Computed values

[r2SCAN meta-GGA] Ba2SrTi3O9 (space group Cmmm), at 12 GPa: longest center-to-vertex distance in the Ti coordination polyhedron = 1.966 angstrom, volume strain εV = -5.621 %
[DFT (PBEsol)] GaVS4 (space group Cmcm), (001) biaxial strain, ε = -1.6%: cell volume per atom = 19.7 Å^3/atom
[PET-MAD-S 1.6 (machine-learned potential)] wurtzite zinc(II) selenide (space group P6_3mc) (remark: doubtful: it includes the strain energy of another functional's geometry): energy relative to zinc blende = 6.62 meV per atom
[PET-MAD-S 1.6 (machine-learned potential)] LiAuO (space group Fddd), under 5 GPa pressure: cell volume per atom = 12.1 Å^3/atom
[PBE+U] KBeGdF6 (space group P21/m): heat of formation = -3.88 eV per atom
[DFT-LDA] NaMnAs (space group P4/nmm), (110) biaxial strain, ε = +2.4% (remark: doubtful: the gap is so narrow that the bands may be inverted): harmonic mean of the directional hole effective masses = 0.343 m0
[SCAN] HfZrN2 (space group P-3m1), on the lattice of HfMoN2: N(E) within ~0.2 eV of EF = 0.416 states/eV per atom, average band velocity magnitude at EF = 4.675 10⁵ m/s
[r2SCAN meta-GGA] ordered Ge0.25Si0.75O2 (space group Cmmm), (010) biaxial strain, ε = +1.5%: calculated lowest direct band-gap energy E_dir = 3.992 eV
[r2SCAN meta-GGA] In3As2Sb (space group I-4m2): cell volume per atom = 30.7 Å^3/atom
[PET-OMAD-S (machine-learned potential)] Y3In5N8 (space group Cmm2): cell volume per atom = 13.2 Å^3/atom
[DFT-LDA] face-centered cubic copper, +1.6% biaxial strain in (001), no Poisson relaxation: N(E) within ~0.2 eV of EF = 0.291 states/eV per atom, average band velocity magnitude at EF = 11.20 10⁵ m/s, energy difference ΔE with respect to the unstrained lattice = 6.654 meV per atom, mean biaxial stress (tension positive) = 5.544 GPa
[PBE+D3(BJ)] Hf2ZrVSe8 (space group P-3m1), +2% biaxial strain in (0001), no Poisson relaxation: N(E) within ~0.4 eV of EF = 0.328 states/eV per atom, spin polarization near EF = 58.50 %, maximum atom-resolved spin moment = 1.313 μB, energy difference ΔE with respect to the unstrained lattice = 7.169 meV per atom, mean biaxial stress (tension positive) = 2.405 GPa
[GW (G₀W₀@PBE)] InGaAl2N4 (space group P3m1), (0001) biaxial strain, ε = +2%: calculated lowest direct band-gap energy E_dir = 2.160 eV
[DFT-LDA] Ag3Cu3Sn2 (space group Pmm2), (001) biaxial strain, ε = +2% (remark: doubtful): energy difference ΔE with respect to the unstrained lattice = 4.990 meV per atom
[PBE+D3(BJ)] VW2NbS8 (space group Pmm2), -0.8% biaxial strain in the (010) plane: unit-cell parameter a = 3.165 angstrom, lattice parameter b = 11.97 angstrom, c = 5.475 angstrom, density = 6.149 g/cm³, nearest-neighbor distance averaged over all atoms = 2.387 angstrom, smallest first-neighbour distance of sulfur = 2.356 angstrom
[DFT (PBE)] FeCo9 (space group P-6m2), +3% [1-100] uniaxial strain: N(E) within ~0.2 eV of EF = 0.954 states/eV per atom, spin polarization near EF = -64.47 %, maximum atom-resolved spin moment = 2.428 μB, energy difference ΔE with respect to the unstrained lattice = 5.753 meV per atom, uniaxial normal stress (compression negative) = 5.841 GPa